Compound; Symmetry; Theory; Result
MoCrNi14; P4/mmm; r2SCAN; "Mo 4d contribution to N(E_F) in states per eV per Mo atom 0.75; Cr 3d contribution to N(E_F) in states per eV per Cr atom 1.06; Ni 3d contribution to N(E_F) in states per eV per Ni atom 1.15"
Ca3LaAu2; Pmc21; r2SCAN; "Ca 3d contribution to N(E_F) in states per eV per Ca atom 0.41; La 5d contribution to N(E_F) in states per eV per La atom 1.24; La 4f contribution to N(E_F) in states per eV per La atom 0.13; Au 5d contribution to N(E_F) in states per eV per Au atom 0.039"